Calculations on the reaction CH₂NC* + O* → CHNC* + OH* on the Ru(0001) surface with RPBE//rev-vdW-DF2 (remark: not checked against measurements) yield a ΔrE for separately adsorbed species of 0.79 eV. Calculations on an O atom (bonded to 3 In and 1 Ga; 3.09 Å from the defect) at interstitial H (charge +1; as a hydroxyl; nearest metals In at 2.5 Å, In at 2.6 Å, Zn at 2.8 Å, In at 3.1 Å and Ga at 3.3 Å) in non-crystalline In–Ga–Zn oxide with [In]:[Ga]:[Zn] = 10:1:1 with r2SCAN meta-GGA (remark: such values missed their lab check; a learned potential made the glass; the sign means little, as η is near 1) yield a ¹⁷O quadrupolar coupling constant C_Q of 2.33 MHz and an EFG tensor asymmetry of 0.90. Calculations on a short-circuited Mo(110)/Hf₀.₅Zr₀.₅O₂(001)/Mo(110) capacitor with a polar Pca2_1 film (8 cation planes thick, ordered alloy, bcc Mo strained to fit the film, abrupt single-domain model, polarization counted from cubic fluorite, polarized from bottom to top, with one O vacancy between cation planes 5 and 6 from the bottom, on a site that is fourfold in the bulk, one per 79 Å², neutral cell) with PBEsol on r²SCAN+rVV10 geometries (remark: not checked against measurements) yield an uncorrected E_form per vacancy with μ set by O₂ at 0 K of 5.99 eV. Calculations on substitutional Mg (Mg_Mo) in molybdenum (Mo) with RPBE (remark: the same calculation in PBEsol missed its lab check) yield a relaxation volume ΔV_rel of 1.1 Å³, a strain derivative of the formation energy under tensile biaxial strain in the (110) plane of -19 meV/% and a formation energy change per unit tensile strain under [100] uniaxial stress of -8 meV/%.